| compound | space group | case | method | remark | result |
|---|---|---|---|---|---|
| zinc-blende InP | F-43m | S_P-N_P pair, charge +1, Cs symmetry, local vibrational mode: the 2nd highest of 3 | r²SCAN | - | harmonic ¹⁴N → ¹⁵N isotope shift for the defect N atom -13.8 cm⁻¹ |
| 3C-SiC | - | C_Si-B_Si pair, 3C polytype, charge 0, Cs symmetry, local vibrational mode: the 3rd highest of 6, mostly of atoms other than the defect's C and B, in a phonon gap | r²SCAN | its lab check passed, but had no case like this | Δω_harm (¹¹B→¹⁰B at defect B) 1.3 cm⁻¹ |
| HfO2 | Pca21 | Si_Hf-Mg_Hf pair, charge -3, C1 symmetry, local vibrational mode: the highest of 2, mainly a stretch of O-Si | r²SCAN | its lab check passed, but had no case like this | isotopic shift Δν in the harmonic approximation (³⁰Si relative to ²⁸Si at the Si atom of the defect) -5.2 cm⁻¹; Δω_harm (¹⁶O → ¹⁸O at an O site 1.67 Å from the defect Si) -28.4 cm⁻¹ |